- Ga2CuIr3Mg3 [No. 189], recoil-free γ-ray resonance absorption by iridium-193: DFT (r2SCAN) electric quadrupole splitting at the iridium nucleus -3.46 mm/s, iridium electric field gradient (Vzz) -21.8 ×10²¹ V/m², EFG asymmetry parameter η at the Ir site 0.40
- U2(C2O4)F6·2H2O [No. 15], at T = 300 K: r²SCAN+U κ-weighted median phonon lifetime for transport along the most conductive direction 10 ps
- AuLaO2 [No. 194]: DFT (r2SCAN) unsigned quadrupole coupling constant (QCC) of Au 584 MHz, highest nuclear quadrupole resonance frequency of gold 292 MHz
- MgBa4Si2N6 [No. 70], substitutional neodymium on the barium site, 16g site at (0.12, 0.12, 0.29), under growth conditions most favorable to the defect: r²SCAN with HSE06 band edges (remark: further charges may be stable) midgap formation energy 0.04 eV
- a-Al40O60, substitutional chromium on the aluminum site, arithmetic mean over sites: hybrid DFT (HSE06) (remark: this method missed its lab check; a learned potential made the glass; often inside a band) vertical charge transition level above the VBM, charge 0 to +1 -0.09 eV, vertical charge transition level below the CBM, charge 0 to +1 5.55 eV, vertical charge transition level above the VBM, charge 0 to -1 5.53 eV, vertical charge transition level below the CBM, charge 0 to -1 -0.09 eV
- rhombohedral LaOF [R-3m], V on La's site, in the growth that favours it most: r²SCAN with HSE06 band edges midgap formation energy 1.27 eV
- InPtMg2La [No. 107]: DFT (r2SCAN) platinum electric field gradient (Vzz) -24.1 ×10²¹ V/m², EFG asymmetry parameter η at the Pt site 0.00
- Zn2IrMgLa [No. 44], recoil-free γ-ray resonance absorption by iridium-193: DFT (r2SCAN) electric quadrupole splitting at the iridium nucleus -4.52 mm/s, iridium electric field gradient (Vzz) -29.1 ×10²¹ V/m², EFG asymmetry parameter η at the Ir site 0.21